First-principles data

CrAu14In in Amm2 by r2SCAN meta-GGA -> electronic DOS at the Fermi energy 0.30 per eV per atom
RbMnTe2 in I-4m2 by r2SCAN+rVV10 -> electronic DOS at the Fermi energy 0.38 per eV per atom